Simulation summary

Compound  Symmetry  Case  Functional  Adsorption energy E$_{ads}$ of CO calculated using HSE06 with the D4 dispersion correction [eV]
CdZnTe2  I-42d  (110) surface  the study of adsorption in HSE06+D4 (starting from r2SCAN+rVV10's structures)  -0.33
CaSr$_2$GeI$_2$  C2/m  (001) surface, slab: large  the study of adsorption in HSE06+D4 (starting from r2SCAN+rVV10's structures)  -0.77
sodium copper selenide (NaCuSe)  Pnma  (100) surface  the study of adsorption in HSE06+D4 (starting from r2SCAN's structures)  -0.33
calcium iron nitride (Ca$_2$Fe$_2$N$_3$)  C2/m  (001) surface  the study of adsorption in HSE06+D4 (starting from r2SCAN's structures)  -1.87
zinc beryllium telluride (ZnBeTe$_2$)  I$\bar{4}$2d  (110) surface, slab: large  the study of adsorption in HSE06+D4 (starting from r2SCAN's structures)  -0.86
sodium copper telluride (NaCuTe)  P6$_3$/mmc  (11$\bar{2}$4) surface  the study of adsorption in HSE06+D4 (starting from r2SCAN's structures)  -0.74
copper zinc aluminum sulfide (CuZn$_4$AlS$_6$)  C222  (101) surface  the study of adsorption in HSE06+D4 (starting from r2SCAN's structures)  -0.73
Sc$_2$ZnSe$_4$ spinel  -  (100) surface, slab: large  the study of adsorption in HSE06+D4 (starting from r2SCAN's structures)  -0.68